Relaxed structures from a DFT study of the aqueous cleavage of the Si-N bond of SiF3-NH2 (a cluster model of silicon nitride) by acid hydrolysis with H3O⁺; 3 further explicit waters

They can include metastable forms and fragments. Learned potentials proposed many of the starting structures.

The products' complex (3 F, 11 H, 1 N, 4 O and 1 Si atoms, charge +1, singlet), relaxed in B3LYP-D4 in a continuum of water:
20
pbc="F F F"
F 1.748 -0.499 1.863
Si 1.949 -1.45 0.604
F 3.509 -1.744 0.532
F 1.242 -2.825 0.964
N -1.886 -0.454 1.964
O -1.44 -0.341 -0.79
O 1.759 1.363 -1.81
O -0.8 2.222 -1.672
O 1.337 -0.872 -0.735
H -1.676 -1.397 2.313
H -2.853 -0.212 2.211
H -0.527 -0.686 -0.894
H -1.761 -0.426 0.919
H -2.001 -0.904 -1.346
H 2.361 1.931 -1.304
H 0.864 1.796 -1.756
H -0.99 2.863 -0.97
H -1.159 1.365 -1.344
H -1.247 0.216 2.408
H 1.57 0.054 -1.159

The reactants' complex (3 F, 11 H, 1 N, 4 O and 1 Si atoms, charge +1, singlet), relaxed in B3LYP-D4 in a continuum of water:
20
pbc="F F F"
F -2.86 -1.792 -1.006
Si -1.968 -1.25 0.171
F -0.574 -1.978 0.156
F -2.69 -1.53 1.541
N -1.692 0.461 -0.029
O -0.33 0.834 -2.291
O 1.878 -0.542 -1.593
O 0.033 1.336 1.825
O 2.146 -0.298 1.177
H -2.557 1.022 -0.025
H -1.049 0.849 0.752
H 2.717 -0.284 -2.004
H -1.173 0.673 -0.962
H -0.113 1.763 -2.465
H 2.025 -0.451 -0.623
H 0.537 0.387 -2.087
H -0.248 1.176 2.74
H 0.823 0.759 1.684
H 3.015 0.039 1.451
H 2.079 -1.174 1.591
